With DFT-PBE, we obtain for a (11-20)-oriented surface of In<sub>2</sub>GaN<sub>3</sub> [P3m1] (3.4 Å thick layer) a calculated band-gap energy of 1.36 eV.
Calculations on the (10-10) surface of TaN [P63/mmc] (7.5 Å film) with DFT-PBEsol yield a surface energy of 2.48 J/m^2.